Simulation summary

compound & space group & case & method & result \\
\hline
Ni1 Si2 & - & thin (311)-oriented layer, about 15 Å thick, with Sn for the outermost Si & DFT-PBEsol & avg. NN distance r_NN 2.293 angstrom; vertical distance between the top and bottom atoms 14.38 angstrom; substituent–host nearest-neighbor distance in the film 2.535 angstrom \\
monoclinic In1 Ta4(100) surface & C2/m & 6.8 Å film & DFT-r2SCAN & avg. NN distance r_NN 2.849 angstrom; film thickness measured between the outermost atomic centers 5.445 angstrom; minimum interatomic distance 2.823 angstrom \\